Simulation summary

crystal; space group; method; incompressibility [GPa]
Mn₂PdGe; P4/mmm; HSE; 105
LiMgZrAu; F-43m; GGA-PBEsol; 94
Ti4CN3; Amm2; GGA-PBEsol; 262
Sc₂PbZrO₆; R3; HSE; 154
Pt4SO3; I-42m; GGA-PBEsol; 188
GaAlB₂Sb₄; Pmm2; SevenNet-l3i5 (machine-learned potential); 56
Ba2CaSbBr2Cl; P4/mmm; HISS; 27
ZrAgAl; P-6m2; SOGGA; 120